According to r2SCAN+rVV10, MgMnI<sub>6</sub> (magnesium manganese iodide) in R3 has a maximum atomic magnetic moment μ<sub>max</sub> of 3.57 μB, a μ_0M_s of 0.12 T and a ferromagnetic stabilization energy relative to the lowest competing magnetic order of 8 meV per magnetic atom.

According to r2SCAN meta-GGA, ScTiN (scandium titanium nitride) in R-3m (remark: the magnetic order is undecided) has a maximum atomic magnetic moment μ<sub>max</sub> of 0.09 μB, a μ_0M_s of 0.05 T, an unsigned degree of spin polarisation at E<sub>F</sub> of 11 % and a ferromagnetic stabilization energy relative to the lowest competing magnetic order of 0.0 meV per magnetic atom.

At the r2SCAN+U level, Li<sub>2</sub>Co<sub>3</sub>O<sub>6</sub> (lithium cobalt oxide) in C2/m shows a maximum atomic magnetic moment μ<sub>max</sub> of 1.03 μB, a μ_0M_s of 0.00 T and a ferromagnetic stabilization energy relative to the lowest competing magnetic order of -5 meV per magnetic atom.

According to r2SCAN meta-GGA, Lu<sub>2</sub>Cr<sub>2</sub>C<sub>3</sub> (lutetium chromium carbide) in C2/m has a maximum atomic magnetic moment μ<sub>max</sub> of 0.73 μB, a μ_0M_s of 0.00 T, an unsigned degree of spin polarisation at E<sub>F</sub> of 0.0 % and a ferromagnetic stabilization energy relative to the lowest competing magnetic order of -5 meV per magnetic atom.